We ran ωB97X-D3(BJ) on the precursor complex in the gas-phase ligand metathesis of SiH3Br with AlH3 giving SiH4 and AlH2Br (in the singlet electronic state) and found that its interatomic distance R(Si-Br) for the bond cleaved during the reaction is 2.26 Å, its Mayer bond order for the silicon–bromine bond that undergoes cleavage in the reaction is 0.98, its interatomic distance R(Al-H) for the bond cleaved during the reaction is 1.60 Å, its Mayer bond order for the aluminum–hydrogen bond that undergoes cleavage in the reaction is 0.91, its separation of the silicon and hydrogen atoms between which the reaction forms a bond is 2.87 Å and its Si-H Mayer bond order (bond formed by the reaction) is 0.04.